First-principles data

[a collision-limit estimate on r2SCAN-D4//PBE0-D3(BJ)] gas-phase reaction BBr3(NH2Me) → BBr3 + MeNH2 (remark: not checked against measurements): log10(k∞,max/s⁻¹) at 200 °C = 4.0, log10(k∞,max/s⁻¹) at 300 °C = 6.6, log10(k∞,max/s⁻¹) at 400 °C = 8.3
[a collision-limit estimate on ωB97M-V//PBE0-D3(BJ)] gas-phase reaction Si(NHEt)(NMe2)3 → Si(NMe2)3 + NHEt (remark: not checked against measurements): log10(k∞,max/s⁻¹) at 200 °C = -28.4, log10(k∞,max/s⁻¹) at 300 °C = -19.8, log10(k∞,max/s⁻¹) at 400 °C = -13.8
[a collision-limit estimate on r2SCAN-D4//PBE0-D3(BJ)] gas-phase reaction Hf(NMe2)3(NC4H8) → Hf(NMe2)3 + NC4H8, NC4H8: pyrrolidino (remark: not checked against measurements): log10(k∞,max/s⁻¹) at 200 °C = -20.1, log10(k∞,max/s⁻¹) at 300 °C = -13.1, log10(k∞,max/s⁻¹) at 400 °C = -8.2
[a collision-limit estimate on CCSD(T)//PBE0-D3(BJ)] gas-phase reaction Ca(allyl)2 → Ca(allyl) + allyl (remark: not checked against measurements; the program warned about an electronic state): log10(k∞,max/s⁻¹) at 200 °C = -8.6, log10(k∞,max/s⁻¹) at 300 °C = -3.8, log10(k∞,max/s⁻¹) at 400 °C = -0.4
[a collision-limit estimate on ωB97M-V//PBE0-D3(BJ)] gas-phase reaction SeMe → Se + Me (remark: not checked against measurements): log10(k∞,max/s⁻¹) at 200 °C = -12.9, log10(k∞,max/s⁻¹) at 300 °C = -7.9, log10(k∞,max/s⁻¹) at 400 °C = -4.3
[a collision-limit estimate on PBE0-D3(BJ)] gas-phase reaction SiMe2(NMe2)2 → SiMe2(NMe2) + NMe2 (remark: not checked against measurements): log10(k∞,max/s⁻¹) at 200 °C = -21.3, log10(k∞,max/s⁻¹) at 300 °C = -14.1, log10(k∞,max/s⁻¹) at 400 °C = -9.0
[a collision-limit estimate on ωB97M-V//PBE0-D3(BJ)] gas-phase reaction BiH2(iPr) → BiH2 + iPr (remark: not checked against measurements): log10(k∞,max/s⁻¹) at 200 °C = -0.5, log10(k∞,max/s⁻¹) at 300 °C = 2.9, log10(k∞,max/s⁻¹) at 400 °C = 5.2
[a collision-limit estimate on CCSD(T)//PBE0-D3(BJ)] gas-phase reaction GaH3(OMe2) → GaH3 + Me2O (remark: not checked against measurements): log10(k∞,max/s⁻¹) at 200 °C = 9.2, log10(k∞,max/s⁻¹) at 300 °C = 10.4, log10(k∞,max/s⁻¹) at 400 °C = 11.3
[a collision-limit estimate on ωB97M-V//PBE0-D3(BJ)] the gas-phase reaction BMe2(OtBu) → BMe2 + OtBu (remark: not checked against measurements): log10(k∞,max/s⁻¹) at 200 °C = -42.4, log10(k∞,max/s⁻¹) at 300 °C = -31.5, log10(k∞,max/s⁻¹) at 400 °C = -23.9
[a collision-limit estimate on r2SCAN-D4//PBE0-D3(BJ)] gas-phase reaction AlH2Et → AlH2 + Et (remark: not checked against measurements): log10(k∞,max/s⁻¹) at 200 °C = -13.4, log10(k∞,max/s⁻¹) at 300 °C = -7.8, log10(k∞,max/s⁻¹) at 400 °C = -3.9
[a collision-limit estimate on CCSD(T)//PBE0-D3(BJ)] gas-phase reaction Ru(CO)4(NCMe) → Ru(CO)3(NCMe) + CO, NCMe: acetonitrile (remark: not checked against measurements): log10(k∞,max/s⁻¹) at 200 °C = 7.3, log10(k∞,max/s⁻¹) at 300 °C = 9.3, log10(k∞,max/s⁻¹) at 400 °C = 10.6
[a collision-limit estimate on PBE0-D3(BJ)] gas-phase reaction Mn(SiH3)(CO)5 → Mn(CO)5 + SiH3 (remark: not checked against measurements): log10(k∞,max/s⁻¹) at 200 °C = -9.3, log10(k∞,max/s⁻¹) at 300 °C = -4.6, log10(k∞,max/s⁻¹) at 400 °C = -1.2